Formula & Space group & System & measured & Functional & Remark & net spin moment [μ_B/atom] \\
\hline
half-Heusler NiMnSb & F-43m, no. 216 & (001)-plane biaxial strain: +2.25% & unstrained NiMnSb (C1b, F-43m): saturation moment per atom 1.28 μB & r2SCAN meta-GGA & - & 1.35 \\
MnCu4Cd5 & P4/mmm & - & - & DFT-LDA & - & 0.32 \\
Fe5Ge & P-3m1, no. 164 & - & - & r2SCAN meta-GGA & - & 2.04 \\
Co6Sn5Al & Cmmm, no. 65 & spins antiparallel between neighbouring (001) planes & - & r2SCAN meta-GGA & - & 0.00 \\
YMn2SnSi & I4mm, no. 107 & [110] axis strained uniaxially by -1% & - & DFT (PBEsol) & - & 0.00 \\
BaEr2PdO5 & Immm & - & - & HSEsol & - & 0.80 \\
Mn3Co2PtNi2 & Fmm2, no. 42 & (001)-plane biaxial strain: -2.4% & - & DFT (PBEsol) & doubtful & 0.00 \\
Ag4Co & Ibam, no. 72 & [100] axis strained by +1.5%, remaining dimensions unchanged & - & DFT (PBEsol) & - & 0.32 \\
Ru4IrCo & P3m1 & -1.6% uniaxial strain along [11-20] & - & r2SCAN meta-GGA & - & 0.30 \\
Ba2PVN4 & P4mm, no. 99 & - & - & DFT (PBEsol) & - & 0.09 \\
FeCoB2 & Amm2, no. 38 & - & - & DFT-LDA & - & 0.14 \\
V3S2Te4 & P3m1, no. 156 & spins antiparallel between neighbouring (11-20) planes & - & HSE06 hybrid DFT & - & 0.03 \\
WFeCo6 & I4/mmm & on the lattice of WFeIr6 & - & DFT (PBEsol) & - & 0.62 \\
Ti2Ag3 & Cmcm & - & - & r2SCAN meta-GGA & - & 0.46 \\
Fe3As & Pm-3m & - & - & r2SCAN+SOC & - & 2.14 \\
UPt2In & Fm-3m, no. 225 & - & - & r2SCAN+SOC & not the ground state & 0.49 \\